Formula & Space group & System & Method & Principal ⁷Li hyperfine value (smallest in size) [MHz] & Principal ⁷Li hyperfine value (middle in size) [MHz] & Principal ⁷Li hyperfine value (largest in size) [MHz] \\
\hline
wurtzite AlN & P63mc & Li on Al's site next to interstitial H, charge 0, spin 1/2, about Cs symmetry, nucleus: Li with 1 H at 1.83 Å, 4 N at 1.88 to 2.26 Å and 3 Al at 2.50 to 2.62 Å, part of the defect, 2.1 Å from the atom with the most spin & HSE06 & -2.53 & -2.99 & 9.68 \\